DFT results

Mn1 P1 Sc1 [P4/nmm]
functional: DFT (r2SCAN)
density: 4.70 g/cm³
energy above competing phases: 54 meV/atom
cohesive energy: 4.62 eV/atom
states at Fermi level: 0.33 per eV per atom

In1 Zn1 Zr1 [P63/mmc]
functional: DFT (r2SCAN)
density: 7.72 g/cm³
energy above competing phases: 29 meV/atom
cohesive energy: 3.54 eV/atom
states at Fermi level: 0.33 per eV per atom

ordered InTe0.25Se0.75 [R3m]
functional: r²SCAN+rVV10
density: 5.48 g/cm³
energy above competing phases: 7 meV/atom
cohesive energy: 3.23 eV/atom

C24 Ca11 Zr1 [C2/m]
functional: r²SCANh
density: 2.41 g/cm³

Ba1 Mg16 Te32 Zn15 [P1]
functional: HSEsol
density: 4.66 g/cm³
energy above competing phases: 40 meV/atom

Hf7 N10 Sc1 [P1]
functional: DFT (r2SCAN)
density: 10.41 g/cm³
energy above competing phases: 58 meV/atom
cohesive energy: 7.23 eV/atom
states at Fermi level: 0.13 per eV per atom

orthorhombic Cu4SnS4
functional: DFT (r2SCAN)
density: 5.06 g/cm³
energy above competing phases: 55 meV/atom
cohesive energy: 3.74 eV/atom
expt.: density = 5.05 g/cm³ (β, orthorhombic)

Ba2 Nb1 O6 Y1 [Fm-3m]
functional: DFT (PBEsol)
density: 6.17 g/cm³
energy above competing phases: 5 meV/atom
expt.: density = 6.11 g/cm³